DFT results

crystal, space group, theory, remark, ΔHf [eV per atom]
Be3ZnTe3S, Ima2, r2SCAN meta-GGA, -, -0.57
SSb2Se2, "R3m, No. 160", r2SCAN-L, doubtful: it includes the strain energy of another functional's geometry, -0.23
Hf2MgO5, "Cmcm, No. 63", r2SCAN meta-GGA, -, -3.67
MnCoGe, I4mm, DFT (PBEsol), -, -0.04
ordered Mg3Si0.5Ge1.5, "Cm, No. 8", r2SCAN meta-GGA, -, -0.13
InAlP2, P3m1, WC, doubtful: it includes the strain energy of another functional's geometry, -0.38
In2LaPdSi, "I4mm, No. 107", PET-OMat-S (machine-learned potential), -, -0.63
Pb4S4SnTe, "R3m, No. 160", r2SCAN+rVV10, -, -0.64
Al4GaN5, I-4m2, PET-OMAD-S+D3(BJ) (machine-learned potential), -, -1.36
ordered BaRu2As1.5P0.5, "Amm2, No. 38", HSE06 hybrid DFT, -, -0.93
ordered YSc0.5In0.5N2, "Pmm2, No. 25", r2SCAN meta-GGA, -, -1.52
Zr3GeAs, Cmcm, PET-OMAD-S (machine-learned potential), -, -0.84